Calculated properties

When scheelite-type rubidium perrhenate is calculated with DFT (r2SCAN), the ΔHf is -2.0 eV per atom. In experiments on it, the formation enthalpy is -1.9051 eV/atom (298 K). We ran DFT (r2SCAN) on Al1 Ge3 Y2 [Pnma, orthorhombic] and found that its rms Fermi velocity is 4.60 10⁵ m/s. We ran hybrid DFT (HSE06) on S2 Sb1 [C2/m, monoclinic] and found that its computed E_gap is 1.7 eV. When Nb13 Pd3 [Amm2, orthorhombic] is calculated with DFT (r2SCAN), the ρel-ph (T = 300 K, lowest-resistivity direction) is 37.95 micro-ohm cm. We ran r2SCAN+D4 on Ge2 Te3 [P1, triclinic] and found that its incompressibility is 11 GPa. When L21 Fe2TiSi is calculated with DFT (r2SCAN), the D_calc is 6.94 g/cm3, the formation energy ΔEcp relative to the most competing phases is -36 meV per atom and the E_coh per atom is 5.19 eV per atom. When wurtz-stannite Cu2MgSiS4 is calculated with phonons at Γ and the response to a field (r2SCAN), the total (electronic + ionic) dielectric constant passed to AMSET is 8.0 and the effective polar optical phonon energy is 46 meV. When In1 S6 Sc3 [R3, rhombohedral] is calculated with Boltzmann equation in r2SCAN, the relative coherence contribution to the lattice thermal conductivity at 300 K (BTE, r2SCAN) is 10.04 %, the max-to-min anisotropy ratio of the phonon thermal conductivity at 300 K from r²SCAN BTE calculations is 1.14, the lowest directional κL at 300 K (r2SCAN) is 2.75 W m⁻¹ K⁻¹, the mean fractional phonon linewidth at T = 300 K from r²SCAN Boltzmann transport calculations is 2.32 % and the mean κ_lat at T = 300 K obtained by solving the phonon Boltzmann equation with r2SCAN force constants is 2.88 W m⁻¹ K⁻¹. When F2 Mn1 Ni1 O2 [P2/c, monoclinic] is calculated with r2SCAN+U, the r2SCAN+U BTE phonon MFP at 50% thermal conductivity accumulation at 300 K is 40.9 nm and the r2SCAN+U BTE 4ph share of heat-carrying phonon scattering at T = 300 K is 4.7 %. We ran r2SCAN+U on Cr5O12 [Pbcn] and found that its incompressibility is 68 GPa. We ran Boltzmann equation in the hybrid HSE06 on Ag1 Al1 Cd1 Te3 [Cm, monoclinic] and found that its fractional contribution of the wave-like channel to κph at T = 300 K (BTE, HSE06 force constants) is 2.43 %, its max-to-min anisotropy ratio of the phonon thermal conductivity at 300 K from HSE06 BTE calculations is 1.24, its lattice thermal conductivity along the least conductive direction at 300 K (BTE, HSE06) is 2.10 W m⁻¹ K⁻¹, its HSE06 mean relative line width of the phonon modes at 300 K from the Peierls-Boltzmann equation is 2.66 % and its κl,avg (HSE06, T = 300 K) is 2.31 W m⁻¹ K⁻¹. When Al2 Be1 N4 Si1 [Pc, monoclinic] (temperature: 900, bands: hse06, carriers: holes, doping: 19) is calculated with strained cells' stresses (r2SCAN+rVV10), the P-wave modulus (AMSET input) is 425 GPa.